compound  symmetry  system  functional  remark  result
V_C near the interface of SiO2 on polar 4H-SiC surfaces (interface model 3)  -  3.2 Å from interface 2 toward the 4H-SiC bulk, C face (000-1) of 4H-SiC in contact with SiO2, Si-coordinated site, CN = 4  HSE  one site in one model  net spin magnetic moment in charge state +2 0.00 μB; R_min(Si-Si) across the vacancy (charge +2) 3.11 Å
Si-doped polar orthorhombic Hf0.75Zr0.25O2 (Pca2₁) with Si on 6.25% of cation sites  -  no applied stress, random alloy modelled by one Hf23Zr7Si2O64 SQS, single-domain, axis convention: 1 the longest axis, 3 parallel to P on the fluorite-referenced branch  HSE  not checked against measurements  elastic tensor component C11 205 GPa; elastic tensor component C22 386 GPa; elastic tensor component C33 352 GPa; elastic tensor component C23 126 GPa; elastic tensor component C13 26 GPa; elastic tensor component C12 98 GPa
a-InGaZnO4  -  O atom (bonded to 1 In, 1 Ga and 1 Zn; 2.78 Å from the defect) at an O vacancy with one H 3.4 Å away (charge -1; as H on metal; the missing O was bonded to 3 In and 1 Ga; the metals nearest to the vacant site are Ga at 1.5 Å, Zn at 1.9 Å, Ga at 2.2 Å, Zn at 3.2 Å and Ga at 3.3 Å)  LAK on r²SCAN geometries  such values missed their lab check; a learned potential made the glass; metals trap two of the electrons, and in HSE06 such forms are almost never as stable as charge +1  C_Q(¹⁷O) 4.94 MHz
V_O with added H near the a-ZrO2/a-Al2O3 interface  -  0.6 Å into the a-ZrO2 from interface 1  HISS  one site in one model; a nearby site is lower; a lower state of another sort isn't counted; not checked against measurements  energy gain on capture of a free H atom (positive if bound) without change of the charge state +1 3.27 eV
amorphous Ga-Zn mixed oxide with a molar Ga-to-Zn ratio of 1:2  -  Ga atom (neighbours O at 1.84, 1.86 and 1.91 Å; H at 1.58 Å; nearest metal Zn at 2.96 Å; 1.58 Å from the defect) at an O vacancy holding one H (charge +1; as H on metal; the missing O was bonded to 1 Ga and 3 Zn; nearest metals Ga at 1.7 Å, Zn at 2.2 Å, Zn at 2.3 Å, Zn at 2.6 Å and Zn at 3.4 Å)  LAK on r²SCAN geometries  such values missed their lab check; a learned potential made the glass; the sign means little, as η is near 1  ⁷¹Ga C_Q 18.6 MHz; EFG asymmetry parameter η 0.98
Cu  Fm-3m  ordered alloy with tantalum at a site fraction x = 1/16 on the copper sublattice, charge-neutral Cu15Ta supercell (Im-3m) under uniaxial tensile stress along [110]  RPBE  -  true stress at 8.1% elongation 3.51 GPa; true stress at 8.8% elongation 3.36 GPa; true stress at 10% elongation 2.65 GPa
hydroxylated bixbyite In2O3(111), with 3.4 bridging OH per nm²  -  surface O atom (bonded to H and In, and to In of the adsorbate; accepting an H bond from O, donating an H bond to O; 0.9 Å above the adsorbate-free surface's top heavy atom) beside the adsorbed product of the step O-InMe2* + O3 → O-InMe(CH2-OOOH)* (earlier: InMe3 binds at O-H and loses Me as CH4), coverage 0.56 per nm²  r²SCAN on r²SCAN+rVV10 geometries  the product may have lower forms  initial-state Bader charge of O (no core hole) -1.32 e; atoms-in-molecules (AIM) charge on O with the core vacancy present and its charge counted -0.84 e
the reaction Ru(acac)2(CO)2* → Ru(acac)2(CO)* + CO* on Ru(0001) precovered with 5.7 CO per nm²  -  1.59 nm² cell, acac: acetylacetonate  harmonic transition-state theory on rev-vdW-DF2  this method missed its lab check on clean surfaces' barriers; any barrier to entering the layer is left out; may be too fast, as any rise to the separated fragments isn't counted  decadic logarithm of the reactive sticking coefficient at 300 °C in the absence of blocking by the layer 0.0
near-interface V_O plus N for SiO2 on Si(001) (interface model 3)  -  located in Si, interface 1 at a distance of 0.3 Å  HISS  one site in one model; not checked against measurements  energy gain on capture of a free N atom (positive if bound) without change of the charge state 0 5.45 eV; binding energy referenced to a single N atom in vacuum (n-type limit with E_F at the Si CBM, positive for exothermic binding) 6.34 eV
amorphous In-Zn oxide (In:Zn = 1:5)  -  O atom (bonded to 1 In and 3 Zn at 1.98 to 2.15 Å), defect-free, quenched sample 3  r²SCAN  such values missed their lab check; a learned potential made the glass  C_Q(¹⁷O) 2.46 MHz; EFG asymmetry parameter η 0.26
GaN  -  Be-Al pair (Be(Ga)–Al(Ga)), charge 0, spin 1/2, about Cs symmetry, nucleus: Ga with 4 N at 1.94 to 1.95 Å, 4.36 Å from the atom with the most spin, mean of 2 alike  DD-PBE0 on HSE06 geometries  -  C_Q(⁶⁹Ga) 2.11 MHz; net unpaired spin inside the atomic Voronoi polyhedron 0.001 electrons
F on N's site with added H near the interface of Al2O3 on GaN(0001)  -  0.4 Å into the GaN from its (0001) gallium-face interface with Al2O3 (interface 1)  HISS  one site in one model; the same calculation in HSE06 missed its lab check  defect transition level (+3/+1) above E_V of GaN 1.97 eV
transition state of the gas-phase oxidative addition Ir(acac)(CO)2 + H2S → IrH(acac)(SH)(CO)2  -  singlet path; acac: acetylacetonate  ωB97X-D3(BJ)  -  unsigned imaginary frequency ν_i 576 cm^-1; overall charge on the first reactant's atoms by Hirshfeld (stockholder) partitioning 0.00 e
(0001)-oriented α-Al2O3 with a hydroxylated surface (15.3 bridging OH sites/nm²)  -  band of the bend of CH bonded to two C (the 6th highest in wavenumber of 9 such; one mode per cell) at the reacting site after the step O-H* + SiPh(OMe)3 → O-SiPh(OMe)2* + MeOH, computational cell 1.4 nm² in area  GGA-PBEsol  not checked against measurements; the product may have lower forms  out-of-plane IR intensity per cell 0.5 km/mol
SiC  F-43m  interstitial Al at the core of the 90° Shockley partial dislocation with C core atoms, Burgers vector 1/6⟨112⟩, line along ⟨110⟩, glide plane (111), core structure: glide set, with the double-period reconstruction, one defect per 12.3 Å of line  r²SCAN  -  distance between aluminum and its closest atom in the bulk, charge +3 1.89 Å; Lowdin charge of Al, bulk defect in charge state +3 0.89 e
dissociation of adsorbed Si(CH3)2(N(C(CH3)(NCH3))(CH3)) into adsorbed Si(CH3)(N(C(CH3)(NCH3))(CH3)) and adsorbed CH3 on Co(0001)  -  -  harmonic transition-state theory on rev-vdW-DF2  this method missed its lab check on barriers  log10 of the rate constant of the forward reaction in s⁻¹ at 200 °C 5.9; log10 of the rate constant of the forward reaction in s⁻¹ at 300 °C 7.1; log10 of the rate constant of the forward reaction in s⁻¹ at 400 °C 7.9; 300 °C reverse rate constant per site at unit coverages, log10(k/s⁻¹) 6.0
amorphous mixed oxide of indium, gallium and zinc in the atomic proportions 3:1:2  -  metal atom (of those within 4 Å) whose 1s level changes most at interstitial H (charge +1)  r²SCAN  such values missed their lab check; a learned potential made the glass; some sites include a lasting rearrangement of the glass  absolute ⁶⁷Zn C_Q (mean of 11 sites where that metal is Zn) 21.9 MHz; smallest magnitude of C_Q = e²qQ/h for ⁶⁷Zn among 11 sites where the species is Zn 8.0 MHz; maximum magnitude of the ⁶⁷Zn quadrupolar coupling constant C_Q over 11 sites where that atom is Zn 27.6 MHz; standard deviation (1σ) of the magnitude of the ⁶⁷Zn quadrupolar coupling constant C_Q over 11 Zn sites 5.7 MHz; average absolute quadrupolar coupling constant C_Q of Zn-67, 7 sites bonded to 4 O 23.7 MHz; average absolute quadrupolar coupling constant C_Q of Zn-67, 4 sites bonded to 5 O 18.7 MHz
splitting of SiH3N(CH3)2* into N(CH3)2* and SiH3* on the silicon-terminated (10-12) face of NbSi2 already carrying 16.3 adsorbed fluorine atoms per square nanometer  -  slab area 1.53 × 10⁻¹⁴ cm² per cell  RPBE//rev-vdW-DF2  the surface itself rearranges; it may split as it lands; the layer has a lower arrangement that the search missed; a structure isn't fully relaxed; the layer rearranges into a higher form than its reference, and a lower one may exist; may include a further rebuilding of the surface; the barrier may be too low, as DFT didn't follow the whole path  activation barrier relative to the adsorbed reactant 2.67 eV
otherwise H-covered Si(110)  -  band of the Si-H stretch of SiH bonded to three Si (2 modes per cell) beside the reacting site before the step Si2H6(g) → SiH3* + SiH3* (at two bonded surface atoms (bare Ge and bare Ge)), 1.3 nm² cell  rev-vdW-DF2  -  average bond length for the stretching mode 1.509 Å
initially bare Si0.5Ge0.5(100), with buckled dimers (p(2×2)), after adsorbing 9.8 Cl per nm²  -  removal of one surface atom as SiCl4(g), 1.23 nm² cell  rev-vdW-DF2//r²SCAN+rVV10  not checked against measurements; a rebuilt layer, which a real surface needn't reach; an upper bound; one random arrangement of the alloy  energy of removal at the most favourable site found, using surface ligands where any are needed 1.19 eV
monoclinic ZrO2  P21/c  Tc on Zr's site, charge +2, spin 1/2, about C1 symmetry, nucleus: Zr with 7 O at 2.04 to 2.27 Å, 3.44 Å from the atom with the most spin  DD-PBE0 on HSE06 geometries  hardly checked against measurements for such a metal; the isotropic part is numerically unsure by about 3 MHz; the isotropic part lacks core polarization  ⁹¹Zr isotropic hyperfine coupling constant -14.2 MHz
single interstitial Co atom in a-Ta3N5  -  lowest-energy site per supercell, averaged over supercells  DD-PBE0 on r²SCAN geometries  not checked against measurements; a learned potential made the glass; an electronic state is unsure  triple donor level (3+/2+) above E_v 0.90 eV
clean (-111) face of HfO2 in the monoclinic phase  -  C atom (in C4H10Ga; bonded to 2 H, C and Ga; one of 2 alike) of the adsorbed product of the step GaEt3 → GaEt2* + Et*, areal coverage of 0.76 per square nanometer  r²SCAN+rVV10  the product may have lower forms  d_C-H 1.09 Å; d_C-C 1.53 Å; d_C-Ga 1.97 Å; z − z(top heavy atom of the adsorbate-free surface) 2.2 Å
reaction Ru(acac)2(CO)2* + H* → Ru(acac)(CO)2* + Hacac* on Al/Ru-terminated RuAl(110)  -  Hacac: acetylacetone (enol), acac: acetylacetonate  optB88-vdW//rev-vdW-DF2  the same calculation in rev-vdW-DF2 missed its lab check; the saddle is only one stage's, and another may be higher; DFT didn't follow the whole path  activation barrier from reactants adsorbed at infinite separation 2.12 eV